DFT results

rubidium potassium phosphide (RbK5P2) [P3m1, No. 156], (11-20) surface plane, film 14.1 angstroms in thickness; HISS; electron affinity χ 1.82 eV
Hg2SSe [R3m, No. 160]; TM; calculated band gap 0.00 eV